A 2D sheet of monoclinic HfTiS₄ (#12) (2-layer stack) was studied in r2SCAN+D3(BJ), where its ionization potential (IP) equals 6.39 eV. triclinic Pt₆AgAu₃Cu₄ (#1) was studied in PET-OMAD-S (machine-learned potential), where its transverse sound velocity vt of the polycrystalline aggregate equals 1.577 km s⁻¹ and its θD from the mean sound velocity equals 217.7 K. Ag at the Pd position in monoclinic SrPdIn₄ (#11) (substituted fraction x = 1/4) was studied in DFT-r2SCAN, where its lattice parameter a equals 4.600 Å, its b-axis length equals 7.589 Å, its cell length c equals 8.885 Å, its mean dopant–neighbour distance over the 7 closest atoms equals 2.853 Å and its ΔV_atom/V_atom equals 0.979 %. orthorhombic UBN (#63) was studied in optPBE-vdW (remark: doubtful: it includes the strain energy of another functional's geometry), where its formation enthalpy equals -1.17 eV per atom. Zr2V3Ir (R-3m) was studied in DFT-HSE06 (remark: doubtful: the average over energy may be far from the value at the Fermi level itself, and can even change the other way), where its average DOS within approximately ±0.4 eV of the Fermi level equals 0.445 states/eV per atom. an orthorhombic Mg₃SSe₂(001) slab (#71) (film thickness 11.4 Å) was studied in BEEF-vdW, where its ionization potential (IP) equals 5.28 eV. a tetragonal Rh₃Al(100) slab (#139) (film thickness 5.7 Å) was studied in DFT-r2SCAN, where its average DOS within approximately ±0.2 eV of the Fermi level equals 1.090 states/eV per atom. Within SOGGA, a rhombohedral Ir₂Cu₃(10-11) slab (#166) (film thickness 6.9 Å) is found to have a work function of 4.91 eV. monoclinic AcLaTl₂Te₄ (#10) was studied in DFT-HSE06, where its mean atomic volume equals 39.5 A^3/atom. Within r2SCAN+SOC, neutral Sc on the Al site (site 1 of 2) in orthorhombic Sc₄AgAl₃ (#47) (32-atom supercell, elemental reference states) (remark: doubtful: it includes the strain energy of another functional's geometry) is found to have an E_form of 1.02 eV. Within r2SCAN+SOC, a monoclinic YAu₄(110) slab (#12) (film thickness 10.6 Å) (remark: doubtful: it includes the strain energy of another functional's geometry) is found to have a surface energy σ of 1.30 J m⁻². Within r2SCAN+rVV10, a tetragonal NiAg₂Cu₄(100) slab (#107) (film thickness 4.1 Å) is found to have a largest atomic spin magnetic moment of 0.894 μ_B. Within DFT-r2SCAN, an orthorhombic Pd₃Se₂(100) slab (#63) (film thickness 5.4 Å) is found to have a calculated band gap Eg of 0.00 eV. Within DFT-PBEsol, As at the Si position (site 3 of 3) in orthorhombic Ca₂RhPt₃Si₄ (#21) (substituted fraction x = 1/12) is found to have an energy of substitution of 0.56 eV. Within BEEF-vdW, a tetragonal RuNi₂Ga₃(110) slab (#123) (film thickness 8.5 Å) is found to have an average DOS within approximately ±0.2 eV of the Fermi level of 0.437 states/eV per atom. A 2D sheet of monoclinic HfSSe (#15) (1-layer) was studied in rMS-RPBEl (remark: doubtful), where its effective mass of electrons equals 0.39 m_0. Within DFT-r2SCAN, a neutral Ba vacancy (4-fold site) in triclinic Ba₅As₂ (#2) (28-site supercell, μ_As at the As-rich limit) is found to have an E_form of -0.17 eV. a monoclinic La₂AgP₂O(110) slab (#12) (film thickness 12.1 Å) was studied in DFT-HSE06, where its calculated band gap Eg equals 1.17 eV. Within r2SCAN+SOC, tetragonal YRhAu₂ (#123) is found to have an average DOS within approximately ±0.4 eV of the Fermi level of 0.166 states/eV per atom. Within TM, monoclinic TaAu₄ (#12) is found to have an average DOS within approximately ±0.4 eV of the Fermi level of 0.657 states/eV per atom. As at the Sb position in hexagonal Sc₄CuC₂Sb (#187) (substituted fraction x = 1/4) was studied in optPBE-vdW, where its average DOS within approximately ±0.4 eV of the Fermi level equals 0.526 states/eV per atom. Within DFT (LDA), Y6Zn3Si2Ge (C2/m) is found to have an average DOS within approximately ±0.4 eV of the Fermi level of 0.569 states/eV per atom. orthorhombic LuMn₂C₂ (#70) was studied in SG4, where its average DOS within approximately ±0.4 eV of the Fermi level equals 0.729 states/eV per atom. Within BEEF-vdW, an orthorhombic CdVO₃(100) slab (#62) (film thickness 21.4 Å) is found to have a magnetic moment of 0.20 μB/atom.